Computed values

r2SCAN meta-GGA run on MnCu6Y4S10 (P-1, no. 2) finished: convex hull distance ΔE_hull = 24 meV/atom, E_coh per atom = 4.80 eV atom⁻¹, crystallographic density D_x = 4.93 g/cm3
r2SCAN meta-GGA run on SnPdCe (P-62m, no. 189) finished: Fermi-level DOS projected onto Ce 5d orbitals (per eV per Ce atom) = 0.33, Fermi-level DOS projected onto Ce 4f orbitals (per eV per Ce atom) = 0.19, Fermi-level DOS projected onto Pd 4d orbitals (per eV per Pd atom) = 0.085, Fermi-level DOS projected onto Sn 5s orbitals (per eV per Sn atom) = 0.026, Fermi-level DOS projected onto Sn 5p orbitals (per eV per Sn atom) = 0.16
r2SCAN meta-GGA run on La2CuAu (Pmn21) finished: nearest-neighbour bond length d(Cu–Au) = 2.85 Å, nearest-neighbour bond length d(La–Au) = 3.08 Å, nearest-neighbour bond length d(La–Cu) = 3.08 Å
r2SCAN meta-GGA run on Sn5Au (Cmmm, no. 65) finished: mean Bader charge on gold atoms = -0.77 e, mean Bader charge on tin atoms = 0.15 e